Computed values

W solute at the Σ3 (112)[1-10] STGB in fcc Ir, substitutional at an Ir site 0.5 Å from the GB plane, one solute per 0.72 nm²
functional: DFT (r2SCAN)
remark: this method missed its lab check
solute segregation energy, referenced to a substitutional site in bulk Ir (negative values favour segregation): 0.35 eV